α-cristobalite SiO₂(101) with 4.9 Si-H per 100 Å², etch step (*O)3SiH + HF(g) + H2O(g) → (*O)2SiHF + *OH + H2O(g) (HF breaking the Si-O back bond, with H2O as the proton's relay), 1.63 nm² surface cell by r2SCAN+rVV10 → highest occupied level of the slab (before the step, relative to vacuum) -8.13 eV, lowest unoccupied level of the slab (before the step, relative to vacuum) -0.74 eV, change in the cell's outward dipole (at the transition state, from the surface before the step) -0.04 e Å
NH₃ adsorbed on the (101̄5) surface of ruthenium precovered with 1.2 dmpd per nm², 1.69 nm² cell, dmpd: 2,4-dimethylpentadienyl by rev-vdW-DF2 → shortest bond from adsorbate N to surface Ru 2.19 Å, longest N-H bond length within the adsorbate 1.03 Å
gaseous MoCl2(NCMe)2, name: bis(acetonitrile)dichloromolybdenum by PBE0-D3(BJ)//ωB97X-D3(BJ) (remark: not checked against measurements; the ion may have a lower form) → adiabatic electron affinity (the anion is rearranged) 1.89 eV
monoclinic ZrO2 in P21/c, Os on Zr's site, charge -3, spin 1/2, about C1 symmetry, nucleus: Os with 4 O at 1.97 to 2.09 Å and 1 Zr at 2.64 Å, part of the defect and with the most spin by DD-PBE0 on HSE06 geometries (remark: this charge is never the stable one) → net spin on the atom (in its Voronoi cell) 0.898 electrons
fluorine interstitial (F_i) in amorphous Ga-Zn oxide with Ga:Zn = 1:1, mean over 4 sites with 3 Zn around the defect's anion by HSE (remark: a learned potential made the glass; not checked against measurements; a lower hop is often missed; one hop doesn't show how mobile it is) → lowest single-hop barrier (charge -1, F moves to another place) 0.91 eV
SiC in P6₃mc, nickel on the silicon sublattice at a threading edge dislocation with b = 1/3⟨11-20⟩, 4H stacking, [0001] line with b = 1/3⟨11-20⟩, glide on (11̄00), lowest-energy reconstruction found for the core, single defect per 10.1 Å length of dislocation by HSE06 on r2SCAN geometries (remark: the same calculation in r2SCAN missed its lab check in Si; may not be converged with the cell's size; a better reconstructed core would probably bind less) → binding energy to the dislocation (positive if they attract, charge -1) 2.34 eV, binding energy to the dislocation (positive if they attract, charge 0) 2.85 eV
vacant N site near the interface of Si₃N₄ on both polar faces of GaN, GaN(0001̄)/a-Si₃N₄, N face, interface 2, 2.2 Å into a-Si₃N₄, site coordinated by 3 Si, Fermi energy at the GaN valence-band edge, vs. N₂ molecules by HISS (remark: one site in one model; not checked against measurements) → formation energy (charge 0) 2.27 eV, formation energy (charge -1) 6.75 eV
InP in F4̄3m, Ga_In substitutional defect at a 30° Shockley partial with In core, Burgers vector 1/6⟨112⟩, line along ⟨110⟩, glide plane (111), core structure: glide set, with its core atoms paired along the line, one defect per 16.7 Å of line by r²SCAN → distance from Ga to its nearest atom (at the core, charge 0) 2.37 Å, Löwdin charge of Ga (at the core, charge 0) 0.14 e, distance of its best site from the core's centre (charge 0) 4.3 Å, excess Voronoi volume of its best site in the clean core (charge 0) -4.1 %